First-principles data

CoFeB2 (Amm2) | DFT-PBE | magnetic moment per atom 0.20 μB/atom
cubic Mn₃Al (Fm3̄m) | WC (remark: not the ground state) | magnetic moment per atom 0.63 μB/atom
W7Co (C2/m), on the lattice of W7Mo | DFT (LDA) | magnetic moment per atom 0.19 μB/atom
MnTe, sheet | r2SCAN+rVV10 | magnetic moment per atom 1.40 μB/atom